Simulation summary

formula, symmetry, system, method, remark, ²⁹Si isotropic hyperfine coupling constant [MHz], ²⁹Si anisotropic HFCC A_aniso (A∥ = A_iso + 2A_aniso) [MHz]
diamond cubic Si, "Fd-3m, no. 227", "Mg on a lattice site, charge -1, spin 1/2, about C3v symmetry, nucleus: Si with 4 Si at 2.32 to 2.36 Å, 2.32 Å from the atom with the most spin, mean of 3 alike", HSE, "rough, as it's sensitive to the k-mesh; the isotropic part lacks core polarization", 5.88, -2.31